DFT results

| Crystal | Symmetry | Theory | Energy of mixing from Cd4OS3 and Cd4OSe3 in the Pmn21 structure [meV/atom] |
|---|---|---|---|
| Cd₈O₂SeS₅ | Pm | BEEF-vdW | 0.586 |
| Cd₄OSe₂S | Pc | BEEF-vdW | 0.344 |